First-principles data

formula  space group  case  theory  result
Sc2CSe  P63/mmc  -  r2SCAN meta-GGA  plasma frequency 1.03 eV; rms Fermi velocity 3.55 ×10⁵ m/s; resistivity times mean free path 172 ×10⁻¹⁶ Ω m²; lowest plasma frequency 0.82 eV; highest plasma frequency 1.12 eV; resistivity times mean free path along best axis 149 ×10⁻¹⁶ Ω m²
trigonal F₆In₂Zr  P3̄m1  -  r²SCAN+rVV10  electrons per atom (filled shells, In 5s) 1.5; band centre from the valence band top (filled shells, In 5s) -3.26 eV; electrons per atom (filled shells, In 5p) 0.8; band centre from the valence band top (filled shells, In 5p) -4.15 eV; electrons per atom (filled shells, Zr 4d) 1.5; band centre from the valence band top (filled shells, Zr 4d) -7.10 eV
monoclinic Cl₆KPuTl₂  P2₁/c  -  r²SCAN+U  mean Bader charge (K) 0.87 e; mean Bader charge (Tl) 0.77 e; mean Bader charge (Pu) 2.06 e; mean Bader charge (Cl) -0.75 e
tetragonal FePt₂Zr  P4/mmm  -  r2SCAN meta-GGA  resistivity times mean free path along worst axis 18.0 ×10⁻¹⁶ Ω m²; spin polarisation of current -34 %
SrPa4O10  I4/mmm  -  r2SCAN meta-GGA  magnetic moment 0.13 μB/atom
tetragonal AuPtSn₂Sr  P4/nmm  -  r2SCAN meta-GGA  mean Bader basin volume (Sr) 19.7 Å³; mean Bader basin volume (Pt) 28.6 Å³; mean Bader basin volume (Au) 26.7 Å³; mean Bader basin volume (Sn) 22.5 Å³
Cu3P2S8  P-3m1  -  r²SCAN+rVV10  log moment slope with log volume 0.00; hydrostatic bulk modulus 21.0 GPa
tetragonal Ir₆RuV  P4/mmm  -  r2SCAN meta-GGA  plasma frequency 6.27 eV; rms Fermi velocity 5.15 ×10⁵ m/s; resistivity times mean free path 6.95 ×10⁻¹⁶ Ω m²; lowest plasma frequency 6.12 eV; highest plasma frequency 6.35 eV; resistivity times mean free path along best axis 6.85 ×10⁻¹⁶ Ω m²
tetragonal Rh₂SbSc  I4/mmm  Mössbauer signal from 121Sb nuclei  r2SCAN meta-GGA  isomer shift against InSb (Sb) 2.72 mm/s; quadrupole coupling (Sb) -1.31 mm/s; field gradient Vzz (Sb) 3.00 ×10²¹ V/m²; field gradient's asymmetry (Sb) 0.00
Au2In3Ga  P-4m2  -  r2SCAN meta-GGA  plasma frequency 7.22 eV; rms Fermi velocity 12.4 ×10⁵ m/s; resistivity times mean free path 12.3 ×10⁻¹⁶ Ω m²; lowest plasma frequency 7.19 eV; highest plasma frequency 7.24 eV; resistivity times mean free path along best axis 12.1 ×10⁻¹⁶ Ω m²
C35H24Cu2N2O14  P-1  -  r²SCAN+rVV10  electrons per atom (filled shells, N 2p) 3.2; band centre from the valence band top (filled shells, N 2p) -5.00 eV; electrons per atom (filled shells, H 1s) 0.7; band centre from the valence band top (filled shells, H 1s) -6.30 eV; electrons per atom (filled shells, Cu 3d) 9.2; band centre from the valence band top (filled shells, Cu 3d) -2.47 eV
HfZr2N3  P-3m1  -  r2SCAN meta-GGA  quadrupole coupling size (Zr) 1.72 MHz; highest NQR line (Zr) 0.515 MHz